Within DFT-HSE06, Pdᵢ in magnesium aluminum oxide spinel (remark: the guest may have taken a host atom's site) is found to have a d_min(Pd–O), q = +4 of 1.95 Å.
Pdᵢ in Aurivillius-phase SBT (Cmc2₁, #36) was studied in DD-RSH-CAM, where its d_min(Pd–O), q = +4 equals 1.97 Å, its d_min(Pd–O), q = +2 equals 1.98 Å, its d_min(Pd–O), q = +1 equals 2.17 Å and its d_min(Pd–O), q = 0 equals 2.18 Å.
Within DFT-HSE06, Pdᵢ in cuprite (dicopper oxide) is found to have a d_min(Pd–O), q = +1 of 2.34 Å, a d_min(Pd–O), q = 0 of 2.32 Å and a d_min(Pd–Cu), q = -1 of 2.43 Å.
Pd on Pb's site in tetragonal PbTiO3 (P4mm) was studied in DD-RSH-CAM (remark: this charge state isn't settled), where its d_min(Pd–O), q = 0 equals 1.98 Å, its displacement of Pd from the lattice site in charge state 0 equals 1.37 Å, its d_min(Pd–O), q = -1 equals 2.14 Å, its displacement of Pd from the lattice site in charge state -1 equals 1.28 Å, its d_min(Pd–O), q = -2 equals 2.17 Å and its displacement of Pd from the lattice site in charge state -2 equals 1.42 Å.
Within DFT-HSE06, Pd on Li's site in ferroelectric LiTaO3 (R3c) is found to have a d_min(Pd–O), q = 0 of 2.15 Å, a displacement of Pd from the lattice site in charge state 0 of 0.09 Å, a d_min(Pd–O), q = -1 of 2.06 Å and a displacement of Pd from the lattice site in charge state -1 of 0.74 Å.
Pd(Hf) in hafnium zirconate (Cmmm, #65) was studied in DD-RSH-CAM, where its d_min(Pd–O), q = -3 equals 2.23 Å, its displacement of Pd from the lattice site in charge state -3 equals 0.00 Å, its d_min(Pd–O), q = -4 equals 2.01 Å and its displacement of Pd from the lattice site in charge state -4 equals 1.22 Å.
Interstitial Pd in Dy2O3 (Ia-3) was studied in DFT-r2SCAN, where its d_min(Pd–O), q = +4 equals 2.06 Å, its d_min(Pd–O), q = 0 equals 2.00 Å and its d_min(Pd–O), q = -2 equals 2.32 Å.